Simulation summary

gaseous InCl2(StBu), name: (tert-butanethiolato)dichloroindium by ωB97M-V//ωB97X-D3(BJ) -> S 3p share of the orbital emptied by vertical ionization 86 %, root-mean-square radius of the orbital emptied by vertical ionization 1.6 Å
elementary step *MoO → *Mo + *O on the Si-terminated (110) surface of Mo3Si by optB88-vdW//rev-vdW-DF2 (remark: this method puts whole depositions too far uphill) -> reaction energy (each species adsorbed separately) 0.62 eV
gaseous SnI3⁺, cation of: tin triiodide by ωB97M-V//ωB97X-D3(BJ) -> ground-state spin multiplicity 1
gas-phase reaction GaHCl2 → GaCl2 + H by a collision-limit estimate on CCSD(T)//PBE0-D3(BJ) (remark: not checked against measurements) -> log10 of an upper bound on the high-pressure rate constant in s⁻¹ (200 °C) -19.8, log10 of an upper bound on the high-pressure rate constant in s⁻¹ (300 °C) -13.4, log10 of an upper bound on the high-pressure rate constant in s⁻¹ (400 °C) -9.0
one chromium atom on an unsupported, defect-free monolayer of 1T-PtS2 by r²SCAN+rVV10 (remark: this method missed its lab check) -> binding energy (at its deepest site, against the free atom, positive if bound) 2.74 eV, energy relative to the free atom (at the transition state for passing through) -0.33 eV, energy relative to bulk Cr (at its deepest site) 1.01 eV, energy relative to bulk Cr (at the transition state for passing through) 3.41 eV
[1-10]-axis Σ11 (113) symmetric tilt CSL boundary in Cu (fcc) by r²SCAN -> radius of the largest interstitial hole, to the nearest nucleus 1.92 Å
CoSi (space group P213), randomly placed Ge atoms on Si sites, 3.1 per 100 lattice sites, or 6% of the Si sites by LDA on PBEsol geometries -> density of states at the Fermi level 0.17 states/(eV atom)
neutral He atom interacting with a neutral Ga atom in vacuum, pair energy minus the sum of the isolated-atom energies, lowest state found by scalar-relativistic Hartree-Fock (remark: not checked against measurements) -> interaction energy (0.3 Å apart) 521.9 eV, interaction energy (0.35 Å apart) 355.6 eV, interaction energy (0.4 Å apart) 253.3 eV, interaction energy (0.45 Å apart) 187.3 eV, interaction energy (0.5 Å apart) 142.4 eV, interaction energy (0.6 Å apart) 86.40 eV
gaseous AsF2Cl, name: chlorodifluoroarsine by ωB97M-V without VV10//ωB97X-D3(BJ) -> dipole moment 2.32 D
polar orthorhombic HfO2 (space group 29) with cation-site Ba at 3.12% and compensating O vacancies on 1.56% of the O sublattice, (001)-oriented film at 0% epitaxial strain, biaxial, one Hf31BaO63 special quasirandom structure, uniform switching in which polar layers become spacers and vice versa by PBEsol (remark: the same calculation in r2SCAN+rVV10 missed its lab check; real films switch at far lower fields) -> intrinsic coercive field from the path's steepest slope (forward) 16.5 MV/cm, intrinsic coercive field from the path's steepest slope (backward) 11.4 MV/cm
the fourth intermediate in the aqueous cleavage of the Si-N bond of Si(NH2)F2-N(SiH3)2 (a cluster model of silicon nitride) by water (helped by H3PO4), 3 further explicit waters, etchant at 1 mol/L, associative path; at this point: adduct by ωB97M-V/SMD//B3LYP-D4 -> Si-N Wiberg bond order (bond to the leaving group) 0.78, intrinsic atomic orbital charge on the central Si 1.90 e, intrinsic atomic orbital charge on the leaving N -1.32 e, Si-O Wiberg bond order (new bond) 0.69
gas-phase reaction e + (CF3)2CHOH → CF3⁺ + CF3CHOH + 2e, parent molecule: hexafluoroisopropanol by r²SCAN-D4//ωB97X-D3(BJ) -> thermochemical threshold energy at 0 K 12.56 eV
RuAl(110) (clean surface), surface Ru atom (bonded to 6 Al and 4 Ru, and to S of the adsorbate; 0.1 Å above the adsorbate-free surface's top heavy atom; one of 2 alike) beside adsorbed atomic S, adsorption density 1.00 nm⁻² by PBEsol ΔSCF on r²SCAN+rVV10 geometries (remark: its lab check passed, but had no case like this; its calibration, in a metal, may not carry over) -> core-level Ru 3d5/2 binding energy (from the Fermi level, calibrated to one measured line) 278.98 eV
unsupported 8-cation-layer HfO2 (110) slab cleaved from the monoclinic P21/c phase, lateral cell dimensions optimized, as-cut areas used, no adsorbates by r²SCAN+rVV10 (remark: not checked against measurements) -> mean bond length in cation layer 1 (counted from the surface, mean of both faces) 2.066 Å, mean bond length in cation layer 2 (counted from the surface, mean of both faces) 2.122 Å, mean bond length in cation layer 3 (counted from the surface, mean of both faces) 2.114 Å, mean bond length in cation layer 4 (counted from the surface, mean of both faces) 2.120 Å
abstraction AlF3(g) + H(g) → AlF2(g) + HF(g) by PBE0-D3(BJ)//ωB97X-D3(BJ) (remark: the same calculation in ωB97M-V missed its lab check on activation energies; the saddle lies below the separated products) -> activation enthalpy at 298 K (from separated reactants, doublet path) 60.6 kJ/mol
polar orthorhombic Hf0.5Zr0.5O2 (space group 29) with cation-site Ca at 3.12% and compensating O vacancies on 1.56% of the O sublattice, (001) film, equibiaxial strain -2%, one SQS realization (Zr16Hf15CaO63), lowest unconstrained path found for polarization switching in 32 f.u. by LDA (remark: not checked against measurements; the path passes a structure below both polar states) -> switching barrier 31.9 meV per formula unit
the gas-phase reaction BH2(SiMe3) → BH + SiHMe3 by CCSD(T)//PBE0-D3(BJ) (remark: not checked against measurements) -> reaction enthalpy at 298 K 297.5 kJ/mol
amorphous In-Ga-Zn-O (In:Ga:Zn = 1:3:6), O atom (neighbours Ga at 1.87 Å (which has 4 O), Zn at 1.97 Å (4 O), Zn at 1.97 Å (4 O), Zn at 2.25 Å (5 O)), pristine, quenched model 2 by HSE06 ΔSCF on r²SCAN geometries (remark: not checked against measurements; a learned potential made the glass) -> core-level O 1s binding-energy shift (relative to its element's mean in the defect-free film) -0.25 eV
the gas-phase dissociation LaCl2(NEtMe) → LaCl2 + NEtMe by ωB97M-V//ωB97X-D3(BJ) (remark: not checked against measurements) -> bond dissociation energy at 0 K 3.84 eV
4H-carborundum (space group P63mc), vacancy–hydrogen complex (V_C–H_i), energetically preferred configuration in each charge state by r²SCAN (remark: not checked against measurements) -> relaxation volume (charge +1, Fermi level at the valence band top) 1.6 Å³, relaxation volume (charge +1, Fermi level at the conduction band bottom) 2.0 Å³, slope of the formation energy with tensile biaxial strain in the (001) plane (charge +1, Fermi level at the valence band top) 32 meV/%, slope of the formation energy with tensile strain under uniaxial stress along [100] (charge +1, Fermi level at the valence band top, minimum over orientations) -17 meV/%, slope of the formation energy with tensile strain under uniaxial stress along [100] (charge +1, Fermi level at the valence band top, maximum over orientations) 72 meV/%
[Ag(C2H3O2)(H2O)2] in water, T-shaped, singlet, ligand bound by 1 carboxyl O; ligand, in any protonation state: acetate by B3LYP-D4/C-PCM with 12 explicit outer waters -> mean bond length from Ag to the ligand's carboxyl O 2.220 Å, mean bond length from Ag to water 2.360 Å, number of hydrogen bonds donated to the outer waters 4, number of hydrogen bonds accepted from the outer waters 5
single Ti atom on free-standing ML 1H-WS2 with an in-plane S divacancy, both vacancies in the top face at adjacent sites, binding site reached from above the sheet by r²SCAN+rVV10 (remark: this method missed its lab check) -> height above the sheet's mid-plane 1.90 Å
TiF adsorbed on Si/Ti-terminated Ti5Si3(0001) by rev-vdW-DF2 (remark: this method missed its lab check) -> formation energy (against Ti(s), HF(g) and H2(g)) -2.31 eV
H/O/TiN(111) with a full O layer on the next-layer N sites and an H:O ratio of 1:3, H sitting on O, reaction O-[C5H13O2Si]* + HfCl4 → O-HfCl3* + [C5H13O2Si]Cl at a full inhibitor layer of trimethoxy(propyl)silane (bound by Si(nPr)(OMe)3 + H* → SiC5H13O2* + CH4O; 1.8 per nm²), 1.62 nm² slab cell, gas phase at 10 Pa by transition-state theory on rev-vdW-DF2//r²SCAN+rVV10 (remark: not checked against measurements; from a constrained structure, not a true saddle; the final products' energy is unknown; with estimated vibrations) -> log10 of the net rate per site in s⁻¹, ignoring competing reactions (150 °C) -44.5, log10 of the net rate per site in s⁻¹, ignoring competing reactions (250 °C) -36.3, log10 of the net rate per site in s⁻¹, ignoring competing reactions (350 °C) -30.8
neutral Cd atom interacting with a neutral Lu atom in vacuum, pair energy minus the sum of the isolated-atom energies, lowest state found by scalar-relativistic r²SCAN (remark: not checked against measurements) -> interaction energy (1.5 Å apart) 30.70 eV, interaction energy (1.6 Å apart) 20.97 eV, interaction energy (1.8 Å apart) 10.05 eV, interaction energy (2 Å apart) 4.902 eV, interaction energy (2.2 Å apart) 2.266 eV, interaction energy (2.4 Å apart) 0.829 eV
hydroxylated monoclinic ZrO2(-111), with 4.5 bridging OH per nm², H2 adsorbed on a full inhibitor layer of butylphosphonic acid (bound by BuPO3H2 + OH* → PC4H10O3* + H2O; 4.5 per nm²), 1.33 nm² cell by ωB97M-V//r²SCAN+rVV10 (remark: r2SCAN+rVV10 missed its lab check on layers' densities and losses; the reference surface relaxed to a lower form) -> molecular adsorption energy (negative if bound) -0.08 eV
bare anatase TiO2(101), etch step CF4(g) → CF3 (on 1 O) + F (on 1 Ti) (CF4 breaking its C-F bond), 1.16 nm² cell by transition-state theory on r²SCAN+rVV10 (remark: not checked against measurements) -> log10 of the rate of crossing the barrier in s⁻¹ (from the gas at 1 Torr, per free site, 25 °C) -33.0, log10 of the rate of crossing the barrier in s⁻¹ (from the gas at 1 Torr, per free site, 250 °C) -17.8, log10 of the rate of crossing the barrier in s⁻¹ (from the gas at 1 Torr, per free site, 600 °C) -9.5, log10 of the rate constant of crossing the barrier in s⁻¹ (from the adsorbed state, 25 °C) -27.3, log10 of the rate constant of crossing the barrier in s⁻¹ (from the adsorbed state, 250 °C) -10.3, log10 of the rate constant of crossing the barrier in s⁻¹ (from the adsorbed state, 600 °C) -1.3
substitutional Hf at the Ni site 4.2 Å below the Al/Ni-terminated NiAl(110) surface by RPBE on rescaled rev-vdW-DF2 geometries (remark: the same calculation in rev-vdW-DF2 missed its lab check on pure metals) -> substitution energy (Hf taken from solid Hf, Ni returned to ferromagnetic solid Ni) 2.34 eV
lithium metaniobate (space group R3c), LiNbO3 structure, under uniaxial tensile stress along [10-11] by r²SCAN -> transverse strain (perpendicular to the load and to [-12-10], at 1% tensile strain) -0.4 %, transverse strain (perpendicular to the load and to [-12-10], at 2.5% tensile strain) -1.0 %, transverse strain (perpendicular to the load and to [-12-10], at 5% tensile strain) -1.6 %, transverse strain (perpendicular to the load and to [-12-10], at 7.5% tensile strain) -2.0 %, transverse strain (perpendicular to the load and to [-12-10], at 8.1% tensile strain) -2.0 %, transverse strain (perpendicular to the load and to [-12-10], at 8.8% tensile strain) -1.9 %
gas-phase dissociative electron attachment e⁻ + Sc(SiMe3)Cl2 → Sc(SiMe3)Cl⁻ + Cl by PBE0-D3(BJ)//ωB97X-D3(BJ) (remark: not checked against measurements; a ground state's spin is unsure) -> thermochemical threshold energy at 0 K 4.05 eV
gaseous GaCl3(AsH3)⁻, doublet, in loosely held pieces, anion of: (arsine)trichlorogallium by ωB97X-D3(BJ) -> shortest Ga-Cl distance 2.253 Å, Ga-As distance 4.359 Å
bare Co(0001), reaction MoOCl4 → MoOCl3* + Cl* (dissociative adsorption), 0.84 nm² cell by r²SCAN+rVV10 -> zero-point correction to the activation barrier (from the adsorbed state) 0.00 eV, zero-point correction to the transition-state energy (relative to the separated reactants) -0.02 eV, zero-point correction to the adsorption energy before reaction -0.01 eV, zero-point correction to the reaction energy (from the separated reactants to the product) -0.01 eV